Simulation summary

1. orthorhombic ZnNi5 [Cmmm], in the MgNi5 lattice: PBEsol+DMFT largest screened d-shell local moment in the paramagnetic phase 0.279 μB, largest instantaneous d-electron local moment 1.018 μB, mass enhancement m*/m 2.182
2. orthorhombic K2PdF3Br [Amm2]: PBEsol+DMFT largest screened d-shell local moment in the paramagnetic phase 0.019 μB, largest instantaneous d-electron local moment 0.782 μB